Calculated properties

We ran DD-r2SCANH on Rb2TiBrCl5 (space group I4mm) and found that its calculated band gap is 4.6 eV.

We ran PBEsol+SOC on RbLi2CrO4 (space group I-42m) (ferromagnetic (101) planes stacked antiferromagnetically) and found that its largest spin moment on one atom is 0.881 μB, its largest orbital moment on one atom, in size is 0.018 μB and its energy relative to the ferromagnetic start is 2.05 meV per Cr atom.

When Pb3NiN2O (space group P4/mmm) is calculated with SOGGA, the volume is 17 Å³ per atom.

We ran rev-vdW-DF2 on SnMgSe2 (space group Pmmn) and found that its reflectance at 589 nm is 49.93 %, its refractive index at 589 nm is 4.013, its refractive index at 193 nm is 1.577 and its extinction coefficient at 193 nm is 1.624.

When W3Co2Al3 (space group P-62m) (under biaxial strain of +1.2% in the (11-20) plane) is calculated with SOGGA, the density of states within about 0.2 eV of the Fermi level is 0.665 states/eV per atom, the energy relative to the unstrained cell is 3.733 meV/atom and the mean in-plane stress, positive in tension is 3.658 GPa.

We ran SevenNet-l3i5 (machine-learned potential) on Hf3Ga2 (space group P4/mbm) and found that its lowest optical phonon at the zone centre (negative if imaginary) is 65.14 cm⁻¹.

We ran DFT-r2SCAN on SrSe2 (space group C2/c) and found that its shear modulus (Hill average) is 17.71 GPa, its Young's modulus (Hill average) is 45.99 GPa, its Poisson's ratio (Hill average) is 0.298, its longitudinal speed of sound in a polycrystal is 3.651 km/s and its transverse speed of sound in a polycrystal is 1.956 km/s.

When HfB12 (space group Fm-3m) is calculated with DFT (LDA), the energy of formation is -0.2 eV per atom.

When TeO3 (space group R-3c) is calculated with DFT-HSE06, the mean electron mass is 0.53 electron masses.

When YNi3Si2 (space group P6/mmm) (on the lattice of YRh3Si2) is calculated with DFT-HSE06, the calculated band gap is 0.0 eV.

When Ti2WP2 (space group P4/mbm) is calculated with DFT-r2SCAN, the energy of formation is -0.9 eV per atom.

We ran r2SCANh on Ca4BiTe2Br (space group I4/mmm) and found that its calculated band gap is 2.0 eV.